Computed values

ZnIrRhHf [F-43m]
functional: PBEsol+SOC
T$_c$ (μ* = 0.10): 0.00 K
T$_c$ (μ* = 0.16): 0.00 K

lutetium carbodiimide (Lu$_2$(CN$_2$)$_3$) [R-3c]
functional: r²SCAN
formation energy from the elements: -0.9 eV per atom